{"compound": "c-BN", "system": "carbon-magnesium pair (C_B–Mg_B), charge state +1, total spin 1/2, point group approx. Cs", "method": "r2SCAN on HSE06 geometries", "sum of B atomic spin populations [electrons]": -0.02, "sum of C atomic spin populations [electrons]": 0.00, "sum of Mg atomic spin populations [electrons]": 0.02, "sum of N atomic spin populations [electrons]": 1.00}